First-principles data

Q: What does r2SCAN+D3(BJ) give for ScTeS2 in P21/m?
A: The average distance between S and its 5 nearest neighbours is 2.733 Å.

Task: estimate the DFT (PBEsol) result for Ge5S6 in C2/m.
Answer: average distance between S and its 5 nearest neighbours 2.588 Å